When interstitial Ir in wurtzite GaN [P63mc] (charge 0, spin 1/2, about Cs symmetry, nucleus: Ga with 4 N at 1.91 to 2.06 Å and 1 Ir at 2.43 Å, 2.43 Å from the atom with the most spin, mean of 2 alike) is calculated with PBEsol on HSE06 geometries (remark: the isotropic part lacks core polarization), the gallium-69 contact hyperfine constant is -52.4 MHz and the ⁶⁹Ga anisotropic hyperfine parameter b (A∥ = a + 2b) is 4.26 MHz.